Simulation summary

Compound, Space group, Case, Method, Remark, Average electron effective mass [mₑ]
TiGeSi4N8, Pm, -, DFT (PBE), -, 1.43
MgCd4S4Se, R3m, -, PW91, -, 0.13
Al3InN4, I4/mmm, -, AM05, doubtful, 0.33
Mo4SSe7, P3m1, -, r²SCAN+D3(BJ), -, 0.67
rubidium fluorosulfite (RbSO2F), P21/m, -1% biaxial strain in the (001) plane, PBEsol+D3, doubtful, 1.74
LiBaGaP2, I-4m2, "+2% uniaxial strain along [001], other dimensions held", DFT (PBEsol), -, 0.30
Ba2ZrTiO6, P4/mmm, -, DFT (PBEsol), -, 0.59
SnPb2SeTe2, P-3m1, -, r2SCAN meta-GGA, -, 0.14
Li2BiNbO6, R3, -, DFT (PBE), -, 0.75
boron nitride (BN), Fmm2, -, GFN1-xTB (tight binding), -, 0.95
Zn5SSe3Te, Imm2, -, DFT (PBE), -, 0.10
Sn4S3Se5, Cm, -, rev-vdW-DF2, doubtful, 0.31
Y2ScInN4, Cm, -1.5% uniaxial strain along [100], DFT-LDA, -, 0.36
GeC3O8, C2, +3% uniaxial strain along [100], DFT-LDA, -, 0.90
Al2Ga2SiO8, C2/m, "+1.6% uniaxial strain along [100], other dimensions held", DFT (PBEsol), -, 0.37
HgBeS2, P3m1, -, DFT (PBEsol), -, 0.14